First-principles data

| compound | symmetry | system | theory | remark | result |
|---|---|---|---|---|---|
| AuAl2 | Fm-3m | P migration by the interstitial mechanism, at rest P takes a site of Au and pushes that atom out, at the highest saddle for diffusion in three dimensions, P next to 3 Al and 3 Au, host Al displaced off the lattice sites | r2SCAN meta-GGA | - | partial charge on phosphorus from Bader analysis -1.19 e; volume of the P atom's Bader basin 22.3 Å3 |
| zincblende indium(III) phosphide | - | complex of Cd on the In site and Si on the In site, charge 0, atom: P with 1 Si at 2.26 Å, 2 In at 2.60 Å and 1 Cd at 2.61 Å, 2.3 Å from the defect | r2SCAN meta-GGA | - | ground-state q_Bader(P) -1.03 e; defect-induced change in the Bader charge on phosphorus -0.21 e |
| tetragonal Ru2Al3 | I4/mmm | P bound to the Ru vacancy, 4 Ru and 5 Al around P, with one Al hop giving V_Al + Al_Ru | r2SCAN meta-GGA | - | partial charge on phosphorus from Bader analysis -0.76 e; volume of the P atom's Bader basin 15.6 Å3 |
| CdSe | P63mc | P on Se's site at the I2 stacking fault on (0001), charge -1 | r²SCAN (VASP) | - | Bader charge of P at the site nearest the fault plane -0.8 e; distance from P on the site closest to the fault plane to its nearest Cd neighbor 2.482 Å; distance of the P atom from its nominal position when occupying the site nearest the fault plane 0.01 Å; Bader charge on P in the bulk-like region far from the fault -0.8 e; distance from P to its nearest Cd neighbor in the bulk-like region far from the fault 2.482 Å; distance of the P atom from its ideal site in the bulk-like region far from the fault 0.01 Å |
| zincblende gallium(III) phosphide | - | complex of Mg on the Ga site and the P vacancy, charge +2, atom: P with 3 Ga at 2.32 to 2.36 Å and 1 Mg at 2.41 Å, 2.4 Å from the defect | r2SCAN meta-GGA | - | ground-state q_Bader(P) -1.10 e; defect-induced change in the Bader charge on phosphorus -0.30 e |
| cubic RhAl (rhodium aluminide) | Pm-3m | P bound to the Rh vacancy, P with 8 Al and 6 Rh neighbors | r2SCAN meta-GGA | - | partial charge on phosphorus from Bader analysis -1.59 e; volume of the P atom's Bader basin 19.7 Å3 |
| amorphous HfO2 bearing 6.7 OH groups per square nanometer | - | P atom (in C4H10O3P; bonded to 3 O and C) of reacted BuPO3H2 (split into C4H10O3P (on Hf) and H (on O)), adsorbed at an areal density of 0.42/nm² | r²SCAN on r²SCAN+rVV10 geometries | one small patch, and a learned potential made the glass; other products may be lower | Bader atomic charge q(P) in the electronic ground state 3.51 e; final-state partial charge on P from Bader analysis, including the charge of the core hole 2.85 e; change in adsorbate Bader electron population from the ground state to the core-hole state (overestimates electron transfer) 0.18 |
| MoN | Pnma | P trapped at a vacancy of Mo, P next to 3 N | r2SCAN meta-GGA | - | partial charge on phosphorus from Bader analysis 1.80 e; volume of the P atom's Bader basin 8.5 Å3 |
| TiN | Fm-3m | cleavage through a sheet of P on N sites in the (100) plane, 2.79 P per nm² or 1 per 4 primitive cells of the plane, neutral cell, cut between atomic planes 2.12 Å apart, with Ti and N outermost on both sides, with P in the crystal before cleaving | r2SCAN meta-GGA | - | partial charge on phosphorus from Bader analysis -1.44 e; minimum P-Ti distance 2.26 Å; out-of-plane expansion at the sheet 0.19 Å |
| cubic CoSi2 (cobalt disilicide) | Fm-3m | P at an interstitial site, lowest-energy site, kick-out configuration: P on Co site with the Co atom ejected, P coordinated by 1 Co and 8 Si, host Co off lattice sites | r2SCAN meta-GGA | - | partial charge on phosphorus from Bader analysis -1.37 e; volume of the P atom's Bader basin 18.1 Å3 |